Crystal  Space group  Method  Remark  Result
aluminum orthophosphate (AlPO4)  No. 4  r²SCAN  signs depend on the cell's orientation  piezoelectric stress constant (e34) -0.11 C/m2; piezoelectric stress constant (e36) -0.01 C/m2
AsRuTa  No. 216  r²SCAN  signs depend on the cell's orientation  piezoelectric stress constant (e14) -0.40 C/m2
Cr4NiS8Zn  No. 216  r2SCAN and HSE06  signs depend on the cell's orientation  piezoelectric stress constant (e14) 0.21 C/m2
Ca2N5TaW  No. 36  r²SCAN  signs depend on the cell's orientation  piezoelectric stress constant (e15) 0.83 C/m2; piezoelectric stress constant (e24) 0.59 C/m2; piezoelectric stress constant (e31) -0.67 C/m2; piezoelectric stress constant (e32) -0.56 C/m2; piezoelectric stress constant (e33) 0.36 C/m2
Au2BaGeS4  No. 23  r2SCAN+rVV10 and r2SCAN  signs depend on the cell's orientation  piezoelectric stress constant (e14) 0.08 C/m2; piezoelectric stress constant (e25) -0.19 C/m2; piezoelectric stress constant (e36) -0.09 C/m2
Ag3Mg2SbO6  P3112  r²SCAN  signs depend on the cell's orientation  piezoelectric stress constant (e14) 0.00 C/m2; piezoelectric stress constant (e22) 0.00 C/m2
ordered Ba0.5Sr0.5Ga2O4  No. 44  r²SCAN  signs depend on the cell's orientation  piezoelectric stress constant (e15) 0.18 C/m2; piezoelectric stress constant (e24) -0.09 C/m2; piezoelectric stress constant (e31) -0.03 C/m2; piezoelectric stress constant (e32) 0.23 C/m2; piezoelectric stress constant (e33) -1.22 C/m2
ordered AgTe0.5SeS0.5  No. 9  r2SCAN+rVV10 and r2SCAN  signs depend on the cell's orientation  piezoelectric stress constant (e11) 0.46 C/m2; piezoelectric stress constant (e12) -0.06 C/m2; piezoelectric stress constant (e13) 0.56 C/m2; piezoelectric stress constant (e15) -0.54 C/m2; piezoelectric stress constant (e24) -0.47 C/m2; piezoelectric stress constant (e26) -0.18 C/m2
KS4SiY  No. 4  r²SCAN  signs depend on the cell's orientation  piezoelectric stress constant (e14) -0.03 C/m2; piezoelectric stress constant (e16) -0.07 C/m2; piezoelectric stress constant (e21) 0.12 C/m2; piezoelectric stress constant (e22) 0.27 C/m2; piezoelectric stress constant (e23) -0.11 C/m2; piezoelectric stress constant (e25) -0.02 C/m2
BBr2O3RbZn2  No. 155  r²SCAN  signs depend on the cell's orientation  piezoelectric stress constant (e11) 0.12 C/m2; piezoelectric stress constant (e14) -0.01 C/m2
CuGa5S8  C2  r²SCAN  signs depend on the cell's orientation  piezoelectric stress constant (e34) -0.07 C/m2; piezoelectric stress constant (e36) 0.03 C/m2
CaFeLaO6W  No. 1  r2SCAN+U and HSE06  signs depend on the cell's orientation  piezoelectric stress constant (e31) -0.08 C/m2; piezoelectric stress constant (e32) 0.02 C/m2; piezoelectric stress constant (e33) 0.15 C/m2; piezoelectric stress constant (e34) -0.01 C/m2; piezoelectric stress constant (e35) 0.21 C/m2; piezoelectric stress constant (e36) -0.12 C/m2
AlBiO3  No. 160  r²SCAN  signs depend on the cell's orientation  piezoelectric stress constant (e15) 4.39 C/m2; piezoelectric stress constant (e22) -0.72 C/m2; piezoelectric stress constant (e31) 2.32 C/m2; piezoelectric stress constant (e33) 2.55 C/m2
AgInSSe  No. 9  r2SCAN+rVV10 and r2SCAN  signs depend on the cell's orientation  piezoelectric stress constant (e11) -0.03 C/m2; piezoelectric stress constant (e12) 0.00 C/m2; piezoelectric stress constant (e13) -0.01 C/m2; piezoelectric stress constant (e15) -0.33 C/m2; piezoelectric stress constant (e24) 0.35 C/m2; piezoelectric stress constant (e26) 0.07 C/m2
O5Pb3Ti  No. 4  r²SCAN  signs depend on the cell's orientation  piezoelectric stress constant (e34) -0.33 C/m2; piezoelectric stress constant (e36) 0.03 C/m2
Gd3Lu13O24  No. 5  r2SCAN and HSE06  signs depend on the cell's orientation  piezoelectric stress constant (e34) 0.02 C/m2; piezoelectric stress constant (e36) 0.00 C/m2
KP2S7V  No. 5  r2SCAN and HSE06  signs depend on the cell's orientation  piezoelectric stress constant (e34) -0.05 C/m2; piezoelectric stress constant (e36) 0.24 C/m2
RhSbTe  No. 198  r²SCAN  signs depend on the cell's orientation  piezoelectric stress constant (e14) 0.19 C/m2
MnOS6Y4  No. 186  r2SCAN and HSE06  signs depend on the cell's orientation  piezoelectric stress constant (e15) -0.66 C/m2; piezoelectric stress constant (e31) -0.05 C/m2; piezoelectric stress constant (e33) -0.23 C/m2
selenium disulphide (SeS2)  No. 5  r2SCAN+rVV10 and r2SCAN  signs depend on the cell's orientation  piezoelectric stress constant (e14) 0.01 C/m2; piezoelectric stress constant (e16) -0.05 C/m2; piezoelectric stress constant (e21) -0.03 C/m2; piezoelectric stress constant (e22) -0.09 C/m2; piezoelectric stress constant (e23) -0.08 C/m2; piezoelectric stress constant (e25) -0.02 C/m2
ordered In0.25Ga0.75N  No. 8  r²SCAN  signs depend on the cell's orientation  piezoelectric stress constant (e11) 0.28 C/m2; piezoelectric stress constant (e12) -0.27 C/m2; piezoelectric stress constant (e13) -0.16 C/m2; piezoelectric stress constant (e15) 0.63 C/m2; piezoelectric stress constant (e24) -0.46 C/m2; piezoelectric stress constant (e26) -0.15 C/m2
BaSr3Ge2  Pmc21  r²SCAN  signs depend on the cell's orientation  piezoelectric stress constant (e15) 0.30 C/m2; piezoelectric stress constant (e24) -0.07 C/m2; piezoelectric stress constant (e31) 0.07 C/m2; piezoelectric stress constant (e32) -0.20 C/m2; piezoelectric stress constant (e33) 0.23 C/m2
cobaltous iodate (Co(IO3)2)  No. 4  r2SCAN and HSE06  signs depend on the cell's orientation  piezoelectric stress constant (e34) -0.82 C/m2; piezoelectric stress constant (e36) 0.07 C/m2
Bi2Ca2Zn  No. 36  r2SCAN+rVV10 and r2SCAN  signs depend on the cell's orientation  piezoelectric stress constant (e15) -0.06 C/m2; piezoelectric stress constant (e24) -0.18 C/m2; piezoelectric stress constant (e31) -0.38 C/m2; piezoelectric stress constant (e32) -0.75 C/m2; piezoelectric stress constant (e33) 1.57 C/m2